Simulation summary

| Formula | Space group | Case | Method | Remark | Specific surface energy [J/m²] |
|---|---|---|---|---|---|
| FeCo3Ni8 | P-31m | (10-10) surface, 11.0 Å film | HSE06 | doubtful: it includes the strain energy of another functional's geometry | 1.61 |